Relaxed structures from a DFT study of Zn at the coincidence interface of Rh(111) with N-terminated WC-type TaN(0001)

They can include metastable forms and reference structures, such as a clean host or a free molecule. Learned potentials proposed many of the starting structures, and made any amorphous part.

A slab (N52Rh95Ta39Zn), relaxed in r2SCAN with the first 42 atoms held:
187
Lattice="10.7495 0 0 -5.3747 9.3093 0 0 0 33.78" pbc="T T F"
Ta 4.554 0.231 13.391
Ta 7.436 0.96 13.391
Ta -0.397 1.681 13.361
Ta 2.486 2.393 13.37
Ta 5.363 3.092 13.391
Ta 8.27 3.801 13.37
Ta 0.41 4.53 13.402
Ta 3.281 5.257 13.361
Ta 6.184 5.95 13.358
Ta -1.655 6.654 13.361
Ta 1.222 7.397 13.37
Ta 4.126 8.129 13.358
Ta -3.707 8.822 13.358
N 9.144 0.483 14.499
N 1.273 1.152 14.492
N 4.922 4.809 14.499
N -2.947 5.472 14.492
N 2.904 6.967 14.492
N 5.784 7.633 14.461
N -2.088 8.299 14.499
N 4.104 1.91 14.599
N 7.043 2.641 14.599
N -0.821 3.291 14.59
N 2.099 4.084 14.59
N -0.048 6.216 14.59
N 0.832 9.04 14.599
Rh 7.085 0.591 16.331
Rh 4.41 0.719 16.331
Rh 3.083 2.949 16.259
Rh 5.859 2.972 16.331
Rh 8.452 3.007 16.259
Rh 0.443 7.636 16.259
Rh 9.723 0.604 16.385
Rh 1.655 0.696 16.383
Rh 0.285 2.982 16.377
Rh 1.813 5.197 16.377
Rh 4.528 5.25 16.385
Rh -0.869 5.412 16.377
Rh 7.215 5.369 16.383
Rh 3.107 7.526 16.383
Rh 5.784 7.633 16.429
Rh -2.273 7.738 16.385
N 9.09 0.481 6.507
N 1.235 1.196 6.505
N 4.129 1.912 6.512
N 7.023 2.629 6.512
N -0.832 3.346 6.511
N 2.061 4.06 6.511
N 4.956 4.776 6.507
N -2.9 5.493 6.505
N -0.004 6.209 6.511
N 2.889 6.925 6.505
N 5.783 7.641 6.499
N -2.072 8.357 6.507
N 0.822 9.074 6.512
Ta 4.544 0.234 7.523
Ta 7.437 0.954 7.522
Ta -0.419 1.67 7.517
Ta 2.474 2.383 7.52
Ta 5.368 3.099 7.523
Ta 8.264 3.819 7.52
Ta 0.408 4.532 7.526
Ta 3.301 5.247 7.517
Ta 6.196 5.965 7.511
Ta -1.657 6.68 7.517
Ta 1.237 7.396 7.52
Ta 4.129 8.114 7.511
Ta -3.725 8.829 7.511
N 9.09 0.477 9.094
N 1.241 1.191 9.093
N 4.134 1.903 9.101
N 7.023 2.618 9.101
N -0.828 3.338 9.1
N 2.061 4.053 9.1
N 4.954 4.764 9.094
N -2.897 5.48 9.093
N -0.003 6.197 9.1
N 2.886 6.918 9.093
N 5.785 7.632 9.087
N -2.065 8.348 9.094
N 0.822 9.067 9.101
Ta 4.546 0.234 10.485
Ta 7.437 0.951 10.485
Ta -0.413 1.668 10.476
Ta 2.48 2.384 10.48
Ta 5.371 3.097 10.485
Ta 8.266 3.811 10.48
Ta 0.41 4.53 10.491
Ta 3.3 5.248 10.476
Ta 6.196 5.959 10.469
Ta -1.657 6.674 10.476
Ta 1.233 7.396 10.481
Ta 4.129 8.114 10.468
Ta -3.72 8.827 10.468
N 9.091 0.48 11.883
N 1.254 1.194 11.875
N 4.136 1.909 11.909
N 7.026 2.615 11.909
N -0.822 3.335 11.899
N 2.061 4.061 11.899
N 4.952 4.764 11.883
N -2.901 5.467 11.876
N -0.01 6.194 11.899
N 2.876 6.93 11.876
N 5.784 7.633 11.864
N -2.064 8.347 11.883
N 0.817 9.068 11.909
Rh 1.728 2.211 18.542
Rh 4.439 2.218 18.526
Rh 7.141 2.199 18.538
Rh -2.258 4.548 18.543
Rh 1.76 6.833 18.543
Rh 0.4 9.177 18.527
Rh -0.96 2.198 18.552
Rh 0.41 4.531 18.563
Rh 3.115 4.512 18.552
Rh 5.816 4.528 18.559
Rh 4.452 6.842 18.57
Rh -3.614 6.876 18.571
Rh -0.927 6.883 18.551
Rh -4.983 9.183 18.571
Rh -2.291 9.214 18.558
Rh 3.08 9.161 18.558
Rh 0.408 1.431 20.739
Rh 3.099 1.428 20.737
Rh 5.782 1.426 20.741
Rh 8.469 1.433 20.742
Rh 1.751 3.75 20.733
Rh 4.438 3.748 20.731
Rh -0.936 3.761 20.733
Rh 7.126 3.755 20.748
Rh -2.27 6.088 20.739
Rh 0.417 6.084 20.733
Rh 3.098 6.077 20.74
Rh -0.926 8.412 20.73
Rh 1.754 8.412 20.738
Rh 5.787 6.08 20.75
Rh -3.617 8.415 20.759
Rh 4.438 8.41 20.75
Rh 7.128 0.65 22.948
Rh 1.753 0.655 22.949
Rh 4.446 0.659 22.931
Rh 9.812 0.658 22.932
Rh 3.099 2.982 22.943
Rh 5.786 2.982 22.948
Rh 8.478 2.98 22.949
Rh -0.932 5.307 22.949
Rh 1.753 5.308 22.949
Rh 4.444 5.311 22.944
Rh 7.134 5.3 22.933
Rh -2.278 7.635 22.947
Rh 0.407 7.635 22.943
Rh 3.099 7.635 22.945
Rh 0.413 2.981 22.95
Rh 5.787 7.637 22.952
Rh -0.933 2.197 25.12
Rh 1.757 2.2 25.127
Rh 4.442 2.199 25.119
Rh 7.128 2.204 25.132
Rh -2.283 4.535 25.121
Rh 0.409 4.532 25.124
Rh 3.102 4.531 25.121
Rh 5.792 4.535 25.118
Rh -3.619 6.874 25.139
Rh -0.94 6.864 25.126
Rh 1.752 6.864 25.122
Rh 4.446 6.864 25.124
Rh -4.95 9.182 25.139
Rh -2.287 9.181 25.138
Rh 0.401 9.191 25.119
Rh 3.102 9.191 25.119
Rh 0.412 1.449 27.277
Rh 5.779 1.423 27.277
Rh 8.486 1.425 27.276
Rh 3.104 1.451 27.278
Rh -0.931 3.758 27.28
Rh 1.756 3.755 27.278
Rh 4.444 3.758 27.278
Rh 7.133 3.769 27.277
Rh -2.259 6.072 27.277
Rh 0.413 6.084 27.278
Rh 3.104 6.087 27.276
Rh 5.773 6.074 27.275
Rh -0.911 8.404 27.276
Rh 1.758 8.411 27.279
Rh 4.427 8.404 27.275
Zn -3.617 8.412 27.419

A slab (N52Rh95Ta39Zn), relaxed in r2SCAN with the first 42 atoms held:
187
Lattice="10.7495 0 0 -5.3747 9.3093 0 0 0 33.78" pbc="T T F"
Ta 4.554 0.231 13.391
Ta 7.436 0.96 13.391
Ta -0.397 1.681 13.361
Ta 2.486 2.393 13.37
Ta 5.363 3.092 13.391
Ta 8.27 3.801 13.37
Ta 0.41 4.53 13.402
Ta 3.281 5.257 13.361
Ta 6.184 5.95 13.358
Ta -1.655 6.654 13.361
Ta 1.222 7.397 13.37
Ta 4.126 8.129 13.358
Ta -3.707 8.822 13.358
N 9.144 0.483 14.499
N 1.273 1.152 14.492
N 4.922 4.809 14.499
N -2.947 5.472 14.492
N 2.904 6.967 14.492
N 5.784 7.633 14.461
N -2.088 8.299 14.499
N 4.104 1.91 14.599
N 7.043 2.641 14.599
N -0.821 3.291 14.59
N 2.099 4.084 14.59
N -0.048 6.216 14.59
N 0.832 9.04 14.599
Rh 7.085 0.591 16.331
Rh 4.41 0.719 16.331
Rh 3.083 2.949 16.259
Rh 5.859 2.972 16.331
Rh 8.452 3.007 16.259
Rh 0.443 7.636 16.259
Rh 9.723 0.604 16.385
Rh 1.655 0.696 16.383
Rh 0.285 2.982 16.377
Rh 1.813 5.197 16.377
Rh 4.528 5.25 16.385
Rh -0.869 5.412 16.377
Rh 7.215 5.369 16.383
Rh 3.107 7.526 16.383
Rh 5.784 7.633 16.429
Rh -2.273 7.738 16.385
N 9.09 0.481 6.507
N 1.235 1.196 6.505
N 4.129 1.912 6.512
N 7.023 2.629 6.512
N -0.832 3.346 6.51
N 2.061 4.06 6.511
N 4.956 4.776 6.507
N -2.9 5.493 6.505
N -0.004 6.209 6.511
N 2.889 6.926 6.505
N 5.783 7.641 6.499
N -2.072 8.358 6.507
N 0.822 9.074 6.512
Ta 4.544 0.234 7.523
Ta 7.437 0.954 7.522
Ta -0.419 1.671 7.517
Ta 2.474 2.383 7.52
Ta 5.368 3.099 7.523
Ta 8.264 3.819 7.52
Ta 0.408 4.532 7.526
Ta 3.301 5.247 7.517
Ta 6.196 5.965 7.511
Ta -1.657 6.68 7.517
Ta 1.237 7.396 7.52
Ta 4.129 8.114 7.511
Ta -3.726 8.829 7.511
N 9.09 0.477 9.094
N 1.241 1.191 9.093
N 4.134 1.903 9.101
N 7.023 2.618 9.101
N -0.828 3.338 9.1
N 2.061 4.053 9.1
N 4.954 4.764 9.094
N -2.897 5.48 9.093
N -0.003 6.197 9.1
N 2.886 6.918 9.093
N 5.785 7.632 9.087
N -2.065 8.348 9.094
N 0.822 9.067 9.101
Ta 4.545 0.234 10.485
Ta 7.437 0.95 10.485
Ta -0.413 1.668 10.476
Ta 2.48 2.384 10.481
Ta 5.371 3.097 10.485
Ta 8.266 3.811 10.48
Ta 0.41 4.53 10.49
Ta 3.3 5.248 10.476
Ta 6.196 5.959 10.469
Ta -1.658 6.674 10.476
Ta 1.233 7.396 10.48
Ta 4.128 8.114 10.469
Ta -3.721 8.827 10.469
N 9.09 0.48 11.883
N 1.254 1.194 11.876
N 4.136 1.909 11.91
N 7.026 2.614 11.909
N -0.822 3.335 11.899
N 2.06 4.061 11.899
N 4.952 4.764 11.883
N -2.901 5.467 11.876
N -0.01 6.194 11.899
N 2.876 6.93 11.876
N 5.784 7.633 11.864
N -2.064 8.347 11.883
N 0.817 9.068 11.909
Rh -0.957 2.201 18.549
Rh 1.728 2.214 18.54
Rh 4.436 2.218 18.53
Rh 7.145 2.201 18.532
Rh -2.255 4.553 18.543
Rh 1.76 6.835 18.543
Rh 0.401 9.176 18.526
Rh 0.411 4.533 18.564
Rh 3.114 4.516 18.552
Rh 5.816 4.536 18.561
Rh 4.452 6.845 18.569
Rh -3.612 6.879 18.569
Rh -0.926 6.885 18.552
Rh -4.982 9.186 18.575
Rh -2.289 9.216 18.555
Rh 3.081 9.161 18.555
Rh 0.406 1.434 20.745
Rh 3.105 1.434 20.734
Rh 5.786 1.434 20.728
Rh 8.465 1.44 20.727
Rh -0.936 3.765 20.735
Rh 1.752 3.753 20.735
Rh 4.441 3.752 20.73
Rh 7.127 3.758 20.737
Rh -2.271 6.092 20.742
Rh 0.418 6.088 20.735
Rh 3.099 6.083 20.742
Rh 5.789 6.081 20.748
Rh -0.924 8.418 20.734
Rh 1.756 8.418 20.74
Rh -3.618 8.421 20.756
Rh 4.439 8.418 20.756
Rh 1.763 0.667 22.945
Rh 4.443 0.662 22.941
Rh 7.129 0.658 22.941
Rh 9.813 0.665 22.945
Rh 3.102 2.992 22.942
Rh 5.79 2.987 22.941
Rh 8.477 2.986 22.942
Rh 4.443 5.315 22.942
Rh 7.136 5.313 22.945
Rh -2.284 7.646 22.949
Rh 0.409 7.641 22.945
Rh 3.107 7.645 22.95
Rh 5.788 7.634 22.949
Rh 0.414 2.978 22.954
Rh -0.93 5.312 22.951
Rh 1.754 5.314 22.951
Rh -0.935 2.216 25.129
Rh 1.762 2.22 25.13
Rh 4.447 2.216 25.116
Rh 7.129 2.213 25.116
Rh -2.274 4.539 25.125
Rh 0.411 4.54 25.133
Rh 3.098 4.542 25.123
Rh 5.786 4.535 25.116
Rh -3.617 6.862 25.131
Rh -0.934 6.868 25.131
Rh 1.753 6.869 25.131
Rh 4.438 6.862 25.127
Zn -4.962 9.196 25.111
Rh -2.269 9.198 25.129
Rh 0.409 9.194 25.122
Rh 3.089 9.196 25.128
Rh 4.454 8.424 27.249
Rh 0.415 1.43 27.253
Rh 3.099 1.437 27.27
Rh 5.79 1.438 27.271
Rh 8.48 1.436 27.271
Rh -0.932 3.764 27.282
Rh 1.759 3.764 27.282
Rh 4.445 3.765 27.271
Rh 7.134 3.765 27.272
Rh -2.275 6.092 27.28
Rh 0.416 6.092 27.282
Rh 3.105 6.092 27.279
Rh 5.789 6.097 27.27
Rh -3.623 8.423 27.253
Rh -0.929 8.422 27.279
Rh 1.76 8.421 27.28

A slab (N52Rh96Ta39Zn), relaxed in r2SCAN with the first 42 atoms held:
188
Lattice="10.7495 0 0 -5.3747 9.3093 0 0 0 33.78" pbc="T T F"
Ta 4.554 0.231 13.391
Ta 7.436 0.96 13.391
Ta -0.397 1.681 13.361
Ta 2.486 2.393 13.37
Ta 5.363 3.092 13.391
Ta 8.27 3.801 13.37
Ta 0.41 4.53 13.402
Ta 3.281 5.257 13.361
Ta 6.184 5.95 13.358
Ta -1.655 6.654 13.361
Ta 1.222 7.397 13.37
Ta 4.126 8.129 13.358
Ta -3.707 8.822 13.358
N 9.144 0.483 14.499
N 1.273 1.152 14.492
N 4.922 4.809 14.499
N -2.947 5.472 14.492
N 2.904 6.967 14.492
N 5.784 7.633 14.461
N -2.088 8.299 14.499
N 4.104 1.91 14.599
N 7.043 2.641 14.599
N -0.821 3.291 14.59
N 2.099 4.084 14.59
N -0.048 6.216 14.59
N 0.832 9.04 14.599
Rh 7.085 0.591 16.331
Rh 4.41 0.719 16.331
Rh 3.083 2.949 16.259
Rh 5.859 2.972 16.331
Rh 8.452 3.007 16.259
Rh 0.443 7.636 16.259
Rh 9.723 0.604 16.385
Rh 1.655 0.696 16.383
Rh 0.285 2.982 16.377
Rh 1.813 5.197 16.377
Rh 4.528 5.25 16.385
Rh -0.869 5.412 16.377
Rh 7.215 5.369 16.383
Rh 3.107 7.526 16.383
Rh 5.784 7.633 16.429
Rh -2.273 7.738 16.385
Zn 2.891 0.712 5.243
N 1.327 1.16 6.423
N 4.057 1.839 6.428
N -2.092 8.443 6.424
N 9.13 0.475 6.494
N 7.008 2.62 6.508
N -0.826 3.326 6.507
N 2.048 4.036 6.516
N 4.931 4.732 6.492
N -2.902 5.501 6.5
N -0.029 6.237 6.498
N 2.888 6.919 6.503
N 5.799 7.633 6.504
N 0.816 9.082 6.518
Ta 7.475 0.948 7.506
Ta -0.374 1.672 7.519
Ta 5.351 3.059 7.525
Ta 8.266 3.819 7.511
Ta 0.395 4.566 7.511
Ta 3.302 5.252 7.522
Ta 6.171 5.931 7.494
Ta -1.681 6.71 7.52
Ta 1.242 7.388 7.525
Ta 4.122 8.11 7.516
Ta 4.606 0.215 7.584
Ta 2.46 2.444 7.583
Ta -3.772 8.78 7.571
N 9.08 0.481 9.092
N 1.222 1.2 9.069
N 4.149 1.914 9.077
N 7.021 2.626 9.1
N -0.834 3.333 9.099
N 2.067 4.058 9.116
N 4.964 4.771 9.091
N -2.887 5.477 9.092
N -0.001 6.188 9.099
N 2.887 6.919 9.1
N 5.778 7.637 9.103
N -2.067 8.329 9.069
N 0.822 9.061 9.117
Ta 4.544 0.233 10.486
Ta 7.436 0.953 10.483
Ta -0.42 1.67 10.471
Ta 2.481 2.384 10.482
Ta 5.375 3.101 10.48
Ta 8.265 3.81 10.477
Ta 0.409 4.528 10.489
Ta 3.303 5.25 10.479
Ta 6.199 5.959 10.466
Ta -1.656 6.668 10.471
Ta 1.233 7.393 10.483
Ta 4.126 8.116 10.472
Ta -3.722 8.828 10.469
N 9.09 0.481 11.882
N 1.253 1.195 11.874
N 4.137 1.909 11.908
N 7.025 2.614 11.908
N -0.822 3.334 11.898
N 2.06 4.061 11.898
N 4.954 4.763 11.882
N -2.901 5.468 11.875
N -0.011 6.194 11.898
N 2.876 6.929 11.877
N 5.785 7.633 11.864
N -2.064 8.346 11.881
N 0.817 9.068 11.909
Rh 1.73 2.214 18.543
Rh 4.439 2.221 18.527
Rh 7.143 2.203 18.527
Rh -2.256 4.553 18.544
Rh 1.761 6.836 18.543
Rh 0.401 9.179 18.527
Rh -0.957 2.201 18.553
Rh 0.411 4.534 18.564
Rh 3.117 4.516 18.554
Rh 5.817 4.532 18.559
Rh 4.454 6.846 18.572
Rh -3.613 6.879 18.572
Rh -0.925 6.886 18.553
Rh -4.982 9.186 18.572
Rh -2.289 9.217 18.558
Rh 3.081 9.163 18.558
Rh 0.407 1.437 20.742
Rh 3.102 1.433 20.74
Rh 5.787 1.434 20.733
Rh 8.468 1.44 20.734
Rh -0.935 3.766 20.735
Rh 1.753 3.755 20.735
Rh 4.442 3.752 20.734
Rh 7.129 3.758 20.74
Rh -2.27 6.092 20.742
Rh 0.419 6.089 20.735
Rh 3.1 6.082 20.742
Rh -0.923 8.419 20.734
Rh 1.755 8.419 20.74
Rh 5.79 6.083 20.753
Rh -3.615 8.421 20.754
Rh 4.438 8.417 20.753
Rh 1.757 0.663 22.947
Rh 4.443 0.662 22.944
Rh 7.131 0.658 22.944
Rh 9.82 0.66 22.945
Rh 3.102 2.991 22.945
Rh 5.791 2.987 22.944
Rh 8.478 2.985 22.945
Rh 4.444 5.316 22.945
Rh 7.135 5.314 22.947
Rh -2.274 7.641 22.945
Rh 0.411 7.641 22.945
Rh 3.099 7.64 22.947
Rh 5.789 7.642 22.949
Rh 0.415 2.989 22.951
Rh -0.929 5.312 22.951
Rh 1.755 5.314 22.951
Rh -0.932 2.212 25.127
Rh 1.758 2.214 25.127
Rh 4.445 2.214 25.125
Rh 7.131 2.211 25.125
Rh -2.275 4.537 25.127
Rh 0.412 4.54 25.129
Rh 3.101 4.54 25.127
Rh 5.787 4.538 25.125
Rh -3.618 6.866 25.126
Rh -0.932 6.868 25.126
Rh 1.754 6.869 25.126
Rh 4.442 6.867 25.126
Rh -4.962 9.196 25.126
Rh -2.274 9.196 25.125
Rh 0.41 9.195 25.125
Rh 3.098 9.195 25.125
Rh 0.416 1.437 27.279
Rh 3.102 1.438 27.279
Rh 5.791 1.437 27.279
Rh 8.478 1.438 27.278
Rh -0.928 3.766 27.28
Rh 1.759 3.765 27.281
Rh 4.446 3.764 27.278
Rh 7.135 3.765 27.279
Rh -2.271 6.092 27.279
Rh 0.417 6.091 27.281
Rh 3.104 6.092 27.279
Rh 5.791 6.093 27.277
Rh -3.615 8.418 27.277
Rh -0.927 8.418 27.278
Rh 1.76 8.418 27.279
Rh 4.448 8.419 27.277
